transition-state theory on optB88-vdW//r2SCAN+rVV10 gives HfCl4 adsorbed on a full inhibitor layer of butanethiol (bound by BuSH + OH* → C4H9S* + H2O; 3.8 per nm²), less one molecule per cell, on hydroxylated monoclinic HfO2(-111), with 2.3 terminal OH and 2.3 bridging OH per nm² (1.31 nm² cell) (remark: not checked against measurements; with estimated vibrations) an Arrhenius activation energy of molecular desorption at 250 °C of 1.76 eV, a log10 of the first-order rate constant for molecular desorption in s⁻¹ at 150 °C of -2.6, a log10 of the first-order rate constant for molecular desorption in s⁻¹ at 250 °C of 1.4 and a log10 of the first-order rate constant for molecular desorption in s⁻¹ at 350 °C of 4.2.